Simulation summary

We ran optB88-vdW//r2SCAN+rVV10 on the reaction [C6H6N]* + Mo(C6H6)2 → [C6H6N]Mo(C6H6)* + C6H6 at a full inhibitor layer of aniline (bound by aniline + OH* → C6H6N* + H2O; 4.5 per nm²), less one molecule per cell, on amorphous Al2O3 with 7.2×10¹⁴ OH/cm² (1.11 nm² cell) (remark: not checked against measurements; a structure isn't fully relaxed; from a constrained structure, not a true saddle; one patch of a glass that a learned potential made; the slab has a lower form; the true top may be higher) and found that its transition-state energy (relative to the separated reactants) is 1.57 eV.

We ran ωB97X-D3(BJ) on gaseous Pd(PF3) (name: (trifluorophosphine)palladium) and found that its Hirshfeld charge on the Pd atom is 0.17 e and its Hirshfeld charge on the trifluorophosphine ligand is -0.17 e.

We ran optB88-vdW//rev-vdW-DF2 on Ru(CF3C(O)CC(CF3)O)(hfac)(CO)2 adsorbed on Ru(0001) (hfac: hexafluoroacetylacetonate) (remark: the same calculation in rev-vdW-DF2 missed its lab check) and found that its formation energy (against Ru(s), CH4(g), H2O(g), HF(g) and H2(g)) is 18.52 eV.

We ran RPBE//rev-vdW-DF2 on the (101) surface of ZrAl3 (I4/mmm) (outer planes as cut: Zr/Al/Zr/Al at depths of 0.0/0.5/0.9/1.4 Å, axes: 4.0 × 4.0 × 17.3 Å) (remark: not checked against measurements) and found that its work function is 3.20 eV. In experiments on ZrAl3 (phase not stated), the work function is 3.31 eV (1400 K, approximate).

We ran harmonic transition-state theory on RPBE//rev-vdW-DF2 on surface decomposition of SiHBr2* to SiBr2* + H* on the Si termination of tetragonal-phase MoSi2(112) and found that its log10 of the forward rate constant in s⁻¹ (200 °C) is 6.4, its log10 of the forward rate constant in s⁻¹ (300 °C) is 7.4, its log10 of the forward rate constant in s⁻¹ (400 °C) is 8.1 and its log10 of the backward rate constant in s⁻¹ (300 °C, per site at unit coverages) is 6.3.

We ran r2SCAN on PBEsol geometries on a random distribution of Al on the Mo sublattice of Mo3Al (Pm-3n, #223) (6.2 per 100 lattice sites, or 8% of the Mo sites) and found that its rough share of the projected density of states at the Fermi level (on Al) is 1 % and its rough share of the projected density of states at the Fermi level (on Mo) is 99 %.

When a free pair of neutral molybdenum and lutetium atoms (lowest electronic state found, classical scattering by the repulsive part of the potential, by centre-of-mass energy) is calculated with scalar-relativistic LDA (remark: not checked against measurements), the momentum-transfer cross section (at 100 eV) is 4.63 Å², the momentum-transfer cross section (at 300 eV) is 3.11 Å², the momentum-transfer cross section (at 1000 eV) is 1.84 Å² and the momentum-transfer cross section (at 3000 eV) is 1.04 Å².

We ran ωB97M-V//ωB97X-D3(BJ) on loss of NCO from gas-phase In(NCO)2⁺ to form In(NCO)⁺ (remark: not checked against measurements) and found that its dissociation energy at 0 K is 2.92 eV.

When the reaction Hf(NMe2)4 → Hf(NMe2)3* + NMe2* (Hf(NMe2)4 = tetrakis(dimethylamido)hafnium) at a full inhibitor layer of 3-hexyne (bound by hexyne → C6H9* + ½ H2; 3.4 per nm²), less one molecule per cell, on bare W(110) (1.48 nm² cell, gas at 10 Pa) is calculated with transition-state theory on optB88-vdW//r2SCAN+rVV10 (remark: not checked against measurements; the product can fall back, so it assumes a further step that takes 1 s; with estimated vibrations), the log10 of the net rate per site in s⁻¹, ignoring competing reactions (150 °C) is -16.2, the log10 of the net rate per site in s⁻¹, ignoring competing reactions (250 °C) is -16.9 and the log10 of the net rate per site in s⁻¹, ignoring competing reactions (350 °C) is -17.3.

When the reaction Ni(CH2CHCH2)* → Ni* + CH2CHCH2* on Ni/Si-terminated NiSi(111) is calculated with r2SCAN+rVV10//rev-vdW-DF2 (remark: this method puts whole depositions too far uphill), the reaction energy (each species adsorbed separately) is -0.73 eV.

When the splitting of surface-bound Al(CH3) into one aluminum adatom and adsorbed CH3 on the (111) face of nickel is calculated with optB88-vdW//rev-vdW-DF2 (remark: the same calculation in rev-vdW-DF2 missed its lab check), the activation barrier from the adsorbed reactant is 1.28 eV.

When a Ga atom (bonded to 4 O; 3.78 Å from the defect) at an O vacancy holding one H (charge +1; as H on metal; the missing O was bonded to 3 In; nearest metals In at 2.0 Å, In at 2.2 Å, In at 2.5 Å, Ga at 3.4 Å and In at 3.4 Å) in amorphous In-Ga oxide (In:Ga = 1:1) is calculated with DFT (r2SCAN) (remark: such values missed their lab check; a learned potential made the glass), the quadrupole coupling C_Q of ⁷¹Ga is 33.6 MHz and the field-gradient asymmetry η is 0.39.

We ran DFT (r2SCAN) on the Lu vacancy on Al/Lu-terminated C15 Al2Lu(110) (ideal cut, lowest-energy termination) (remark: not checked against measurements; a lower electronic state may exist; this ideal face wouldn't be stable in equilibrium) and found that its effective formation energy (against the bulk, stoichiometric crystal at 300 °C) is 0.41 eV.

When the reaction benzotriazole → C6H4N3* + H* (by N-H scission) on amorphous HfO2 with 6.7×10¹⁴ OH/cm² (1.19 nm² cell, gas at 10 Pa) is calculated with transition-state theory on HSE06-D3(BJ)//r2SCAN+rVV10 (remark: r2SCAN+rVV10 missed its lab check on sticking probabilities; one patch of a glass that a learned potential made; the product can fall back, so it assumes a further step that takes 1 s), the log10 of the net rate per site in s⁻¹, ignoring competing reactions (150 °C) is -1.1, the log10 of the net rate per site in s⁻¹, ignoring competing reactions (250 °C) is -1.0, the log10 of the net rate per site in s⁻¹, ignoring competing reactions (350 °C) is -2.2 and the log10 of the net rate per site in s⁻¹, ignoring competing reactions (450 °C) is -3.9.

We ran HSE06-D3(BJ)//r2SCAN+rVV10 on the ligand transfer F* + Si(CH3)4 → CH3* + SiF(CH3)3, which hands CH3 to a top Zr atom (originally bonded to 6 F) on ZrF4(100) in the β phase (1.54 nm² cell) (remark: not checked against measurements) and found that its adsorption energy before reaction (negative if bound) is -0.53 eV, its reaction energy (from the separated reactants to the separated products) is 0.71 eV, its reaction energy (from the separated reactants to the adsorbed products, before desorption) is -0.24 eV and its desorption energy of the gaseous product is 0.95 eV.

We ran transition-state theory with Eckart tunneling on r2SCAN-D4//ωB97X-D3(BJ) on the gas-phase reaction Si(CH3)3(NHSi(CH3)3) + SiH(NH2)3 → SiH(CH3)3 + Si(CH3)3(NHSi(NH2)3) (second reactant: a molecular model of a hydride on nitride; surface modeled: silicon nitride) (remark: not checked against measurements) and found that its log10 of the rate constant in cm³ molecule⁻¹ s⁻¹ (100 °C, high-pressure limit) is -36.2, its log10 of the rate constant in cm³ molecule⁻¹ s⁻¹ (200 °C, high-pressure limit) is -32.2, its log10 of the rate constant in cm³ molecule⁻¹ s⁻¹ (300 °C, high-pressure limit) is -29.7 and its log10 of the rate constant in cm³ molecule⁻¹ s⁻¹ (400 °C, high-pressure limit) is -27.8.